amorphous InGaZnO$_4$ generated with a cooling rate of 270 K/ps, In atom (bonded to 6 O; 3.93 Å from the defect) at an O vacancy holding two H (charge 0; as two H on metals; the missing O was bonded to 2 In and 2 Ga; nearest metals Ga at 1.8 Å, In at 2.1 Å, Ga at 2.4 Å, In at 2.5 Å and In at 3.6 Å) by r2SCAN (remark: not checked against measurements; a learned potential made the glass; with the core hole its sign may differ) → ΔE$_B$(In 1s, initial state) with respect to the pristine-film In average -0.17 eV, In 1s binding energy shift without final-state effects, relative to the same atom in the absence of the defect 0.02 eV
In$_2$O$_3$ (amorphous), In atom (bonded to 5 O; 2.54 Å from the defect) at an O vacancy (charge +2; the missing O was bonded to 3 In; nearest metals In at 2.1 Å, In at 2.5 Å, In at 3.3 Å, In at 3.4 Å and In at 3.5 Å) by r2SCAN (remark: not checked against measurements; a learned potential made the glass; includes a lasting rearrangement of the glass; without the cell's charged background, about 0.2 eV higher per unit of positive charge; with the core hole its sign may differ) → ΔE$_B$(In 1s, initial state) with respect to the pristine-film In average 0.84 eV, In 1s binding energy shift without final-state effects, relative to the same atom in the absence of the defect 0.67 eV
amorphous In-Ga-Zn oxide (In:Ga:Zn = 3:1:2), In atom (bonded to 6 O; 3.12 Å from the defect) at interstitial H (charge +1; as a hydroxyl; nearest metals Zn at 2.3 Å, Ga at 2.4 Å, Zn at 2.7 Å, In at 2.8 Å and Ga at 2.9 Å) by r2SCAN (remark: not checked against measurements; a learned potential made the glass; without the cell's charged background, about 0.2 eV higher per unit of positive charge; with the core hole its sign may differ) → ΔE$_B$(In 1s, initial state) with respect to the pristine-film In average 0.14 eV, In 1s binding energy shift without final-state effects, relative to the same atom in the absence of the defect 0.09 eV
amorphous phase of In-Ga-Zn-O with 2:1:1 cation stoichiometry, In atom (bonded to 6 O; 3.79 Å from the defect) at an O vacancy (charge 0; the missing O was bonded to 1 In and 2 Ga; nearest metals Ga at 1.6 Å, Ga at 1.6 Å, In at 2.1 Å, Zn at 3.2 Å and In at 3.2 Å) by r2SCAN (remark: not checked against measurements; a learned potential made the glass; with the core hole its sign may differ) → ΔE$_B$(In 1s, initial state) with respect to the pristine-film In average -0.18 eV, In 1s binding energy shift without final-state effects, relative to the same atom in the absence of the defect -0.07 eV
amorphous InZnO_x (In/Zn = 2/1), In atom (bonded to 6 O; 3.77 Å from the defect) at interstitial H (charge -1; as H on metal; nearest metals In at 1.8 Å, In at 2.1 Å, In at 2.7 Å, Zn at 3.1 Å and Zn at 3.4 Å) by r2SCAN (remark: not checked against measurements; a learned potential made the glass; usually not the lowest form at this charge; without the cell's charged background, about 0.2 eV higher per unit of positive charge; with the core hole its sign may differ) → ΔE$_B$(In 1s, initial state) with respect to the pristine-film In average 0.53 eV, In 1s binding energy shift without final-state effects, relative to the same atom in the absence of the defect 0.08 eV
amorphous phase of In-Ga-Zn-O with 4:2:3 cation stoichiometry, In atom (bonded to 6 O; 2.69 Å from the defect) at an O vacancy holding two H (charge +2; as one H on metal and a hydroxyl; the missing O was bonded to 3 In; nearest metals In at 2.1 Å, In at 2.5 Å, Zn at 2.8 Å, In at 2.9 Å and Zn at 3.4 Å) by r2SCAN (remark: not checked against measurements; a learned potential made the glass; without the cell's charged background, about 0.2 eV higher per unit of positive charge; with the core hole its sign may differ) → ΔE$_B$(In 1s, initial state) with respect to the pristine-film In average -0.34 eV, In 1s binding energy shift without final-state effects, relative to the same atom in the absence of the defect 0.30 eV
amorphous InZnO_x (In/Zn = 1/1), In atom (bonded to 6 O; 2.85 Å from the defect) at interstitial H (charge +1; as a hydroxyl; nearest metals In at 2.6 Å, In at 2.6 Å, In at 2.7 Å, In at 2.8 Å and In at 2.8 Å) by r2SCAN (remark: not checked against measurements; a learned potential made the glass; includes a lasting rearrangement of the glass; without the cell's charged background, about 0.2 eV higher per unit of positive charge; with the core hole its sign may differ) → ΔE$_B$(In 1s, initial state) with respect to the pristine-film In average -0.13 eV, In 1s binding energy shift without final-state effects, relative to the same atom in the absence of the defect -0.17 eV
amorphous InGaO_x (In/Ga = 2/1), In atom (neighbours O at 2.09, 2.10, 2.17 and 2.26 Å; H at 1.77 Å; nearest metal In at 3.24 Å; 1.77 Å from the defect) at an O vacancy holding one H (charge +1; as H on metal; the missing O was bonded to 2 In and 1 Ga; nearest metals In at 1.9 Å, In at 2.1 Å, Ga at 2.6 Å, Ga at 3.1 Å and Ga at 3.3 Å) by r2SCAN (remark: not checked against measurements; a learned potential made the glass; without the cell's charged background, about 0.2 eV higher per unit of positive charge; with the core hole its sign may differ) → ΔE$_B$(In 1s, initial state) with respect to the pristine-film In average 0.26 eV, In 1s binding energy shift without final-state effects, relative to the same atom in the absence of the defect 0.39 eV